Simulation summary

| formula | functional | result |
|---|---|---|
| (10-12) GB in Ru | LDA (Quantum ESPRESSO, on a learned potential's structure) | grain-boundary energy γGB 1.10 J m-2 |
| sample 21 of the a-Ti0.50(Si,Ge)0.50/Si0.5Ge0.5 contact stack with Sb-for-Si substitution at film site 5 (next to 7 Ti and 1 Ge) | PET-MAD (a learned potential, unrelaxed) | segregation energy ΔE_seg vs. bulk -1.06 eV |
| Σ5(310) grain boundary in tungsten with silicon replacing the host atom at the small-volume site | LDA (CP2K, unrelaxed, basis: double-ζ polarised) | area-specific resistance (ASR) 2.029 fΩ m² |
| sample 6 of silicon contacted by amorphous Ti0.50Si0.50 with the Si atom at site 3 of plane 1 (adjacent to 4 Ti and 2 Si) replaced by Ga | r2SCAN | volume increase due to the dopant 4.47 Å^3; residual energy after dopant removal 0.00050 eV; magnitude of the residual volume change after removing the dopant 0.18 Å^3 |